Calculated properties

LAK ΔSCF on r2SCAN geometries gives a Ga atom (neighbours O at 1.85, 1.91 and 1.93 Å; H at 1.57 Å; nearest metal Ga at 3.00 Å; 1.57 Å from the defect) at an O vacancy holding one H (charge +1; as H on metal; the missing O was bonded to 1 In and 2 Ga; nearest metals Ga at 1.9 Å, In at 2.3 Å, Ga at 2.8 Å, In at 3.5 Å and In at 3.6 Å) in In-Ga-O in the amorphous phase (In:Ga at. ratio 1:1) (remark: not checked against measurements; a learned potential made the glass; without the cell's charged background, about 0.2 eV higher per unit of positive charge) a core-level Ga 2p binding-energy shift (relative to its element's mean in the defect-free film) of -0.29 eV.
r2SCAN ΔSCF on HSE06 geometries predicts that a Ga atom (bonded to 3 N at 1.93 to 1.94 Å; 2.0 Å from the defect's centre; 3.6 Å into the GaN from the interface at the Ga face (0001) of GaN) at an N vacancy (charge +1; 4.2 Å into the GaN from the interface at the Ga face (0001) of GaN) in a stack of fully strained Al0.25Ga0.75N on (0001) GaN (remark: atoms' shifts narrowly missed their lab check; one small model of the interface; the alloy is an ordered stand-in) has a core-level Ga 2p binding-energy shift (relative to the same atom without the defect) of 0.52 eV.
r2SCAN ΔSCF gives a Ga atom (neighbours O at 1.80, 1.86 and 1.91 Å; H at 1.66 Å; nearest metal Ga at 2.95 Å; 1.6 Å from the defect) at an O vacancy holding one H (charge +1; as H on metal; the missing O was bonded to 3 Ga; nearest metals Ga at 1.6 Å, Ga at 1.9 Å, Ga at 3.0 Å, Ga at 3.2 Å and Ga at 3.6 Å) in Ga-Zn-O in the amorphous phase (Ga:Zn at. ratio 5:1) (remark: not checked against measurements; a learned potential made the glass; includes a lasting rearrangement of the glass; without the cell's charged background, about 0.2 eV higher per unit of positive charge) a core-level Ga 2p binding-energy shift (relative to its element's mean in the defect-free film) of 0.52 eV.
r2SCAN ΔSCF gives a Ga atom (with a share of the trapped electrons; neighbours O at 1.89, 1.93 and 1.96 Å; nearest metal Ga at 2.44 Å; 1.55 Å from the defect) at an O vacancy (charge 0; the missing O was bonded to 2 Ga and 1 Zn; nearest metals Ga at 1.6 Å, Ga at 1.9 Å, Zn at 2.6 Å, Ga at 3.0 Å and Ga at 3.1 Å) in amorphous oxide with a metal composition of In:Ga:Zn = 1:2:1 (remark: not checked against measurements; a learned potential made the glass) a core-level Ga 2p binding-energy shift (relative to its element's mean in the defect-free film) of -0.06 eV.
r2SCAN ΔSCF predicts that a Ga atom (with a share of the trapped electrons; neighbours O at 1.83, 1.86 and 1.91 Å; nearest metal Ga at 2.63 Å; 1.59 Å from the defect) at an O vacancy (charge 0; the missing O was bonded to 3 Ga; nearest metals Ga at 1.4 Å, Ga at 1.6 Å, Ga at 2.0 Å, Zn at 3.4 Å and Ga at 3.5 Å) in Ga-Zn-O in the amorphous phase (Ga:Zn at. ratio 2:1) (remark: not checked against measurements; a learned potential made the glass) has a core-level Ga 2p binding-energy shift (relative to its element's mean in the defect-free film) of -0.53 eV.
HSE06 ΔSCF on r2SCAN geometries gives a Ga atom (neighbours O at 1.83, 1.85, 1.87 and 1.92 Å; nearest metal Ga at 3.13 Å; 2.21 Å from the defect) at interstitial H (charge +1; as a hydroxyl; nearest metals Ga at 2.2 Å, Ga at 2.4 Å, Zn at 2.5 Å, Zn at 2.7 Å and Zn at 2.9 Å) in Ga-Zn-O in the amorphous phase (Ga:Zn at. ratio 1:2) (remark: not checked against measurements; a learned potential made the glass; without the cell's charged background, about 0.2 eV higher per unit of positive charge) a core-level Ga 2p binding-energy shift (relative to its element's mean in the defect-free film) of 0.42 eV.
HSE06 ΔSCF on r2SCAN geometries gives a Ga atom (neighbours O at 1.95, 1.97, 1.98 and 2.12 Å; H at 1.59 Å; nearest metal Ga at 3.02 Å; 1.59 Å from the defect) at an O vacancy holding two H (charge 0; as two H on metals; the missing O was bonded to 3 Ga; nearest metals Ga at 1.9 Å, Ga at 2.3 Å, Ga at 2.4 Å, Ga at 2.9 Å and Ga at 3.0 Å) in In-Ga-O in the amorphous phase (In:Ga at. ratio 1:2) (remark: not checked against measurements; a learned potential made the glass) a core-level Ga 2p binding-energy shift (relative to its element's mean in the defect-free film) of -0.14 eV.
PBEsol ΔSCF on HSE06 geometries predicts that a Ga atom (bonded to 1 O at 1.91 Å and 3 N at 1.95 to 1.97 Å; 5.2 Å from the defect's centre; 0.8 Å into the GaN from the interface at the Ga face (0001) of GaN) at a Ga vacancy (charge +3; 6.1 Å into the GaN from the interface at the Ga face (0001) of GaN) in a stack of Al2O3-covered GaN(0001) (remark: atoms' shifts narrowly missed their lab check; one small model of the interface; the glass has partly ordered; atoms move off their sites) has a core-level Ga 2p binding-energy shift (relative to the same atom without the defect) of 0.86 eV, an initial-state part of the Ga 2p shift (relative to the same atom without the defect) of 0.87 eV and a final-state (screening) part of the Ga 2p shift (relative to the same atom without the defect) of -0.01 eV.
r2SCAN ΔSCF gives the nearest metal to an H on metal at an O vacancy holding two H (charge +2) in In-Ga-O in the amorphous phase (In:Ga at. ratio 2:1) (remark: not checked against measurements; a learned potential made the glass; without the cell's charged background, about 0.2 eV higher per unit of positive charge; some sites include a lasting rearrangement of the glass) a core-level Ga 2p binding-energy shift (relative to its element's mean in the defect-free film, mean over 5 sites where that is Ga) of 0.31 eV, a core-level Ga 2p binding-energy shift (relative to its element's mean in the defect-free film, lowest of 5 sites where that is Ga) of -0.01 eV and a core-level Ga 2p binding-energy shift (relative to its element's mean in the defect-free film, highest of 5 sites where that is Ga) of 0.59 eV.
LAK ΔSCF on r2SCAN geometries predicts that a Ga atom (neighbours O at 1.82, 1.82, 1.89 and 1.93 Å; nearest metal Ga at 2.99 Å; 2.37 Å from the defect) at interstitial H (charge +1; as a hydroxyl; nearest metals Ga at 2.3 Å, Ga at 2.4 Å, Ga at 2.7 Å, Ga at 3.0 Å and Ga at 3.0 Å) in amorphous In-Ga-Zn oxide (In:Ga:Zn = 1:4:1) (remark: not checked against measurements; a learned potential made the glass; without the cell's charged background, about 0.2 eV higher per unit of positive charge) has a core-level Ga 2p binding-energy shift (relative to its element's mean in the defect-free film) of 0.40 eV.
PBEsol ΔSCF on r2SCAN geometries gives silver at the gallium position in CuAu-I ordered InGaAs2 (#115) (In and Ga in alternate (001) planes (the real alloy is mostly random), charge -2, atom: Ga with 4 As at 2.41 to 2.50 Å, 4.2 Å from the defect) (remark: such values missed their lab check, which had only other elements; one k-point can split like atoms by about 0.3 eV) a core-level Ga 2p binding-energy shift (relative to the perfect crystal) of -0.51 eV.
PBEsol ΔSCF on r2SCAN geometries predicts that Se on As's site next to Si on As's site in zinc-blende GaAs (F-43m) (charge 0, atom: Ga with 1 Si at 2.37 Å, 2 As at 2.45 Å and 1 Se at 2.60 Å, 2.4 Å from the defect) (remark: such values missed their lab check, which had only other elements; one k-point can split like atoms by about 0.3 eV) has a core-level Ga 2p binding-energy shift (relative to the perfect crystal) of -0.04 eV.
r2SCAN ΔSCF predicts that a Ga atom (with a share of the trapped electrons; neighbours O at 1.88, 2.00, 2.08 and 2.13 Å; nearest metal In at 2.86 Å; 1.88 Å from the defect) at an O vacancy holding one H (charge -1; as H on metal; the missing O was bonded to 2 In and 1 Ga; nearest metals In at 1.9 Å, Ga at 1.9 Å, In at 2.4 Å, Zn at 2.6 Å and Zn at 3.3 Å) in amorphous oxide with a metal composition of In:Ga:Zn = 2:1:3 (remark: not checked against measurements; a learned potential made the glass; it may ionize in a larger cell; metals trap two of the electrons, and in HSE06 such forms are almost never as stable as charge +1; without the cell's charged background, about 0.2 eV higher per unit of positive charge) has a core-level Ga 2p binding-energy shift (relative to its element's mean in the defect-free film) of -0.57 eV.
LAK ΔSCF on r2SCAN geometries predicts that a Ga atom (with a share of the trapped electrons; neighbours O at 1.91, 1.92 and 1.95 Å; nearest metal In at 2.82 Å; 2.52 Å from the defect) at an O vacancy holding one H (charge -1; as H on metal; the missing O was bonded to 2 In, 1 Ga and 1 Zn; nearest metals Zn at 2.0 Å, In at 2.2 Å, In at 2.3 Å, Ga at 2.5 Å and Ga at 3.3 Å) in amorphous In-Ga-Zn oxide (In:Ga:Zn = 4:1:1) (remark: not checked against measurements; a learned potential made the glass; it may ionize in a larger cell; metals trap two of the electrons, and in HSE06 such forms are almost never as stable as charge +1; without the cell's charged background, about 0.2 eV higher per unit of positive charge) has a core-level Ga 2p binding-energy shift (relative to its element's mean in the defect-free film) of -0.61 eV.
r2SCAN ΔSCF gives a Ga atom (neighbours O at 1.89, 1.93, 1.93 and 2.14 Å; H at 1.65 Å; nearest metal Ga at 2.89 Å; 1.65 Å from the defect) at an O vacancy holding one H (charge +1; as H on metal; the missing O was bonded to 1 In and 2 Ga; nearest metals Ga at 2.0 Å, In at 2.1 Å, Ga at 3.0 Å, Ga at 3.1 Å and Ga at 3.6 Å) in In-Ga-O in the amorphous phase (In:Ga at. ratio 1:5) (remark: not checked against measurements; a learned potential made the glass; without the cell's charged background, about 0.2 eV higher per unit of positive charge) a core-level Ga 2p binding-energy shift (relative to its element's mean in the defect-free film) of 0.80 eV.
r2SCAN ΔSCF predicts that a metal with a share of the trapped electrons at interstitial H (charge -1; with two electrons trapped on metals) in amorphous oxide with a metal composition of In:Ga:Zn = 3:1:1 (remark: not checked against measurements; a learned potential made the glass; without the cell's charged background, about 0.2 eV higher per unit of positive charge; most sites may ionize in a larger cell; most sites include a lasting rearrangement of the glass; most sites are probably less stable than at charge +1) has a core-level Ga 2p binding-energy shift (relative to its element's mean in the defect-free film, mean over 9 sites where that is Ga) of -0.62 eV, a core-level Ga 2p binding-energy shift (relative to its element's mean in the defect-free film, lowest of 9 sites where that is Ga) of -0.87 eV and a core-level Ga 2p binding-energy shift (relative to its element's mean in the defect-free film, highest of 9 sites where that is Ga) of -0.22 eV.
HSE06 ΔSCF gives a Ga atom (bonded to 1 S at 2.28 Å and 3 As at 2.49 to 2.54 Å; bonded to the added S; 2.5 Å into the In0.5Ga0.5As from the interface) at an As dangling bond (backed by one As, one Ga and one In) with S in place of the As (charge -2; 1.0 Å into the In0.5Ga0.5As from the interface) in a stack of Al2O3/In0.5Ga0.5As(001) stack (As-terminated substrate) (remark: atoms' shifts narrowly missed their lab check; one small model of the interface; the alloy is an ordered stand-in; includes a wider rearrangement of the stack) a core-level Ga 2p binding-energy shift (relative to the mean line inside the In0.5Ga0.5As without the defect) of -0.54 eV.
HSE06 ΔSCF on r2SCAN geometries gives a Ga atom (neighbours O at 1.81, 1.87 and 1.87 Å; H at 1.56 Å; nearest metal Ga at 3.04 Å; 1.56 Å from the defect) at an O vacancy holding one H (charge -1; as H on metal; the missing O was bonded to 2 In and 2 Ga; nearest metals Ga at 1.8 Å, In at 2.3 Å, In at 2.6 Å, Ga at 3.4 Å and Ga at 3.5 Å) in In-Ga-O in the amorphous phase (In:Ga at. ratio 3:1) (remark: not checked against measurements; a learned potential made the glass; the structure isn't a minimum in HSE06; it may ionize in a larger cell; metals trap two of the electrons, and in HSE06 such forms are almost never as stable as charge +1; includes a lasting rearrangement of the glass; without the cell's charged background, about 0.2 eV higher per unit of positive charge) a core-level Ga 2p binding-energy shift (relative to its element's mean in the defect-free film) of -0.18 eV.
HSE06 ΔSCF on r2SCAN geometries gives a Ga atom (with a share of the trapped electrons; neighbours O at 1.90, 1.96 and 2.01 Å; nearest metal Ga at 2.62 Å; 1.43 Å from the defect) at an O vacancy with one H 2.9 Å away (charge -1; as H on metal; the missing O was bonded to 1 In and 2 Ga; the metals nearest to the vacant site are Ga at 1.4 Å, Ga at 1.6 Å, In at 2.2 Å, Ga at 2.8 Å and Ga at 3.5 Å) in amorphous oxide with a metal composition of In:Ga:Zn = 2:3:1 (remark: not checked against measurements; a learned potential made the glass; metals trap two of the electrons, and in HSE06 such forms are almost never as stable as charge +1; without the cell's charged background, about 0.2 eV higher per unit of positive charge) a core-level Ga 2p binding-energy shift (relative to its element's mean in the defect-free film) of -0.18 eV.
HSE06 ΔSCF gives a Ga atom (bonded to 3 O at 1.79 to 1.83 Å and 1 F at 1.93 Å; bonded to the added F; 0.6 Å into the amorphous InGaZnO4 from the interface) at an O vacancy with added 2 F (charge 0; 2.4 Å into the amorphous Al2O3 from the interface) in a stack of bilayer of a-Al2O3 on top of a-InGaZnO4 (remark: atoms' shifts narrowly missed their lab check; one small model of the interface) a core-level Ga 2p binding-energy shift (relative to the mean line inside the amorphous InGaZnO4 without the defect) of 0.30 eV.
LAK ΔSCF on r2SCAN geometries predicts that a Ga atom (neighbours O at 1.83, 1.92 and 1.96 Å; H at 1.51 Å; nearest metal Ga at 2.85 Å; 1.51 Å from the defect) at interstitial H (charge -1; as H on metal; nearest metals Ga at 1.5 Å, Ga at 2.4 Å, Ga at 3.1 Å, Ga at 3.2 Å and Ga at 3.3 Å) in non-crystalline Ga2O3 (remark: not checked against measurements; a learned potential made the glass; usually not the lowest form at this charge; without the cell's charged background, about 0.2 eV higher per unit of positive charge) has a core-level Ga 2p binding-energy shift (relative to its element's mean in the defect-free film) of -0.56 eV.
HSE06 ΔSCF on r2SCAN geometries predicts that a Ga atom (neighbours O at 1.81, 1.89, 1.89, 1.92 and 2.35 Å; nearest metal Zn at 2.76 Å) in amorphous oxide with a metal composition of In:Ga:Zn = 1:3:2 (pristine structure from quench run 6) (remark: not checked against measurements; a learned potential made the glass) has a core-level Ga 2p binding-energy shift (relative to its element's mean in the defect-free film) of -0.33 eV.
LAK ΔSCF on r2SCAN geometries gives a Ga atom (neighbours O at 1.83, 1.90 and 1.91 Å; H at 1.52 Å; nearest metal Zn at 2.85 Å; 1.52 Å from the defect) at an O vacancy holding one H (charge -1; as H on metal; the missing O was bonded to 1 In, 1 Ga and 1 Zn; nearest metals Zn at 1.7 Å, In at 1.9 Å, Ga at 2.3 Å, Ga at 2.6 Å and Ga at 3.1 Å) in non-crystalline InGaZnO4 (remark: not checked against measurements; a learned potential made the glass; it may ionize in a larger cell; metals trap two of the electrons, and in HSE06 such forms are almost never as stable as charge +1; without the cell's charged background, about 0.2 eV higher per unit of positive charge) a core-level Ga 2p binding-energy shift (relative to its element's mean in the defect-free film) of -0.36 eV.
HSE06 ΔSCF gives a Ga atom (bonded to 3 N at 1.88 to 1.89 Å; 0.0 Å from the defect's centre; 1.1 Å into the Al0.25Ga0.75N from the interface at the metal face (0001) of Al0.25Ga0.75N) at a Ga dangling bond (backed by three N) (charge +1; 1.1 Å into the Al0.25Ga0.75N from the interface at the metal face (0001) of Al0.25Ga0.75N) in a stack of Si3N4/Al0.25Ga0.75N system (polar Al0.25Ga0.75N orientations) (remark: atoms' shifts narrowly missed their lab check; one small model of the interface) a core-level Ga 2p binding-energy shift (relative to the same atom without the defect) of 1.42 eV.